| Compound | Space group | System | Functional | Remark | Result |
|---|---|---|---|---|---|
| OH⁺ formation by elimination of neutral WCl2 from gas-phase WCl2(OH)⁺ | - | - | ωB97M-V//ωB97X-D3(BJ) | not checked against measurements; a ground state's spin is unsure | 0 K dissociation energy 10.13 eV |
| an O vacancy near the interface of amorphous Al2O3 on monolayer WSe2 | - | 1.7 Å into the amorphous Al2O3 from interface 1, total charge +1, reaction: H in the O vacancy → the vacancy + H on a nearby anion | HISS | one path at one site in one model; may include a change elsewhere in the stack; not checked against measurements | activation barrier in the forward direction 1.60 eV; E_a,rev 1.29 eV; total-energy change from initial to final state 0.31 eV |
| bare Ag(100) following chlorine adsorption, 12.0 × 10¹⁴ cm⁻² Cl added | - | removal of one surface atom as AgCl(g), surface unit cell of 1.33 nm² | rev-vdW-DF2//r2SCAN+rVV10 | not checked against measurements; a rebuilt layer, which a real surface needn't reach; an upper bound | E_removal (easiest site found, any ligands from the surface) 2.17 eV |
| W(110) (clean surface) | - | reaction Hf(NEtMe)4 → Hf(NEtMe)3* + NEtMe* (Hf(NEtMe)4 = tetrakis(ethylmethylamido)hafnium), 1.13 nm² surface unit cell | RPBE//r2SCAN+rVV10 | r2SCAN+rVV10 missed its lab check on barriers; crowded by its periodic images | E_TS − E_IS, with the adsorbed state as initial state (IS) 0.53 eV; apparent activation energy relative to the separated reactants 0.97 eV |
| gas-phase dissociative electron attachment e⁻ + InCpMe2 → InCpMe⁻ (rearranged) + CH3 | - | - | PBE0-D3(BJ)//ωB97X-D3(BJ) | not checked against measurements | minimum energy thermochemically required for the reaction at 0 K 0.71 eV |
| non-crystalline In-Ga oxide of metal composition In:Ga = 1:1 | - | O atom (bonded to 4 In at 2.18 to 2.30 Å), pristine, quenched model 4 | r2SCAN with semicore states | such values missed their lab check; a learned potential made the glass | ¹⁷O quadrupole coupling constant (C_Q) 4.44 MHz |
| fluorinated bixbyite In2O3(111), with 10.1 F per nm² | - | surface F atom (bonded to In; level with the surface's top heavy atom) | HSE06 ΔSCF on r2SCAN+rVV10 geometries | its lab check passed, but had no case like this; one of several forms of this termination | fluorine 1s ionisation energy referred to the vacuum level and calibrated against one measured line 688.62 eV |
| gas-phase reaction AlBr3(PMe3) → AlBr3 + PMe3 | - | - | a collision-limit estimate on ωB97M(2)//PBE0-D3(BJ) | not checked against measurements | log10 of an upper bound on the high-pressure rate constant in s⁻¹ at 200 °C 1.9; log10 of an upper bound on the high-pressure rate constant in s⁻¹ at 300 °C 4.9; log10 of an upper bound on the high-pressure rate constant in s⁻¹ at 400 °C 6.9 |
| splitting of AlH(CH3)2* into AlH(CH3)* and CH3* on the aluminum-terminated (001) face of theta-CuAl2 after preadsorption of 21.9 copper atoms per square nanometer | - | 1.46 nm² surface supercell | harmonic transition-state theory on RPBE//rev-vdW-DF2 | the layer has a lower arrangement that the search missed; the surface itself rearranges; counts from the reactant's rearranged layer; the top may be too high, as its layer is in a higher form than the reactant's; the layer is metastable | log10 of the reactive sticking coefficient at 300 °C -2.1 |
| an extra Re atom in amorphous TaN | - | relaxed from the largest voids, mean over sites | PBEsol on r2SCAN geometries | the same calculation in r2SCAN missed its lab check; a learned potential made the glass; the glass settled further at some sites; single hops understate the barrier to diffusion | energy barrier of the most facile single hop 2.00 eV; E_sol(TS) of the lowest-barrier hop, ref. bulk Re 3.03 eV |
| appearance of S⁺ from gaseous CrS3 under electron impact (co-products: CrS2 + 2 e⁻) | - | - | CCSD(T)//ωB97X-D3(BJ) | not checked against measurements; some of this molecule's thresholds have a large triples correction | minimum energy thermochemically required for the reaction at 0 K 13.69 eV |
| reaction Al(EtCp)Cl* → AlCl* + (EtCp)* on Al-terminated RuAl(100) | - | - | harmonic transition-state theory on r2SCAN+rVV10//rev-vdW-DF2 | the same calculation in rev-vdW-DF2 missed its lab check on barriers; no saddle, and the path may rise further | 200 °C forward rate constant, log10(k/s⁻¹) 5.9; 300 °C forward rate constant, log10(k/s⁻¹) 7.0; 400 °C forward rate constant, log10(k/s⁻¹) 7.8; log10(k_rev/s⁻¹) at 300 °C, per site at unit coverages 10.5 |
| the MnP-type NiSi(010) / 4 atomic planes of hcp Ru(0001) / MnP-type NiSi(010) junction | - | listed from the bottom up, matched at 3:13:3 surface cells, strained by up to 2.8%, each crystal's close-packed rows turned from the last one's by 3° then 3° | DFT (r2SCAN) | this method missed its lab check; an idealized interface; a lower structure may exist | work of adhesion of the interface between Ru and the upper NiSi 4.18 J/m² |
| Se_W in free-standing monolayer 2H-WSe2 | - | - | hybrid DFT (HSE06) | such values missed their lab check | charge-state transition level (+/0) referenced to the VBM 0.20 eV; charge-state transition level (+/0) under the CBM 1.88 eV; (+1/0) charge transition level relative to the vacuum level -5.27 eV; charge-state transition level (0/-) referenced to the VBM 1.29 eV; charge-state transition level (0/-) under the CBM 0.79 eV; (0/-1) charge transition level relative to the vacuum level -4.18 eV |
| TiN(111) capped by 1 ML O in the next-layer N positions, with one in three O bearing H | - | reaction O-H* + AlMe2(OiPr) → O-AlMe(OiPr)* + CH4 (AlMe2(OiPr) = isopropoxodimethylaluminium), 0.93 nm² surface unit cell | r2SCAN+rVV10 | not checked against measurements | ΔE_rxn (separated reactants → separated products) -3.02 eV |
| α-Al2O3 | R-3c | vacancy of Al, in its lowest form at each charge | HSEsol | the supercell may bias an open shell's anisotropy; not checked against measurements | lowest principal value of the defect elastic dipole, q = -1, Fermi energy at the valence-band maximum (expansion positive) 4.5 eV; elastic dipole tensor, middle principal component, q = -1, E_F at VBM, positive if the defect expands the lattice 7.3 eV; P_1 in the -1 charge state for E_F = E_v (elastic dipole principal values ordered P_1 ≥ P_2 ≥ P_3, positive for dilatation of the crystal) 9.7 eV |